r2SCAN run on InGaZnO4 (amorphous, quench rate = 270 K/ps), Zn atom (bonded to 4 O; 2.72 Å from the defect) at interstitial H (charge -1; as a hydroxyl; nearest metals Zn at 2.6 Å, Zn at 2.7 Å, Zn at 2.8 Å, In at 2.9 Å and In at 3.3 Å) (remark: such values missed their lab check; a learned potential made the glass; metals trap two of the electrons, and in HSE06 such forms are almost never as stable as charge +1; includes a lasting rearrangement of the glass) finished: ⁶⁷Zn C_Q = -19.9 MHz, quadrupole asymmetry parameter η = 0.77